Simulation summary

* Pt2MnGa (space group Fm-3m): WC volume 14.6 Å³ per atom
* InTe, atomically thin sheet, in the unit cell of InSe: HSE06@PBE ionization potential 5.34 eV
* CuZn4As3 (space group P-6m2): AM05 density of states within about 0.2 eV of the Fermi level 0.257 states/eV per atom
* SnSi5 (space group C2/m), under biaxial strain of -1.5% in the (100) plane: LDA lattice constant a 13.18 Å, lattice constant b 3.887 Å, lattice constant c 11.03 Å, density 3.356 g/cm³, mean distance to the nearest neighbour 2.356 Å, shortest distance from Si to its first shell of neighbours 2.286 Å